First-principles data

With r²SCAN+rVV10, we obtain for Cl2/hydroxylated β-Ga2O3(010) with terminal and bridging OH coverages of 5.8 and 5.8 nm⁻² respectively (coverage 0.73 per nm², intact) a shortest bond from adsorbate Cl to surface O of 2.15 angstrom, a shortest donor-H-to-acceptor distance in O-H···Cl hydrogen bonds from the surface of 2.22 angstrom and a largest change in Cl–Cl bond distance upon adsorption of 0.181 angstrom.